Measurements on WSi2 (I4/mmm) find a work function of 4.62 eV. According to rev-vdW-DF2, the (0001) surface of hexagonal WSi2 (P6422) (11.1 Å film) has an electron work function of 4.60 eV.

At the DFT-PBE level, the (110) surface of Pd2GeSi (P4/mmm) (8.6 Å film) shows an electron work function of 4.50 eV.

As measured, TaN (phase not stated) has a work function of 4.3 eV (film, approximate, gate metal). At the DFT-PBEsol level, the tantalum nitride(10-10) surface (#189) (15.0 Å thick) shows an electron work function of 3.92 eV.

At the HSE06@PBE level, ordered MoSe$_{0.5}$Te$_{1.5}$ (#156) (remark: doubtful) shows a computed widest band gap in the vicinity of the Fermi level of 1.092 eV and a computed E$_{gap}$ (HOMO-LUMO) of 1.092 eV.